Calculated properties

GGA-PBEsol run on rhombohedral Ca₂Ni₃Rh (R-3m, rhombohedral) finished: average volume per atom = 15 Å³ per atom
r²SCAN run on SrLa2O4 (Fd-3m) finished: average volume per atom = 20 Å³ per atom
GGA-PBEsol run on orthorhombic Zr₂Ir₃Si₄ (Cmce, orthorhombic) finished: average volume per atom = 15 Å³ per atom
r²SCAN+rVV10 run on triclinic GeNbTe₆ (P-1, triclinic) finished: average volume per atom = 29 Å³ per atom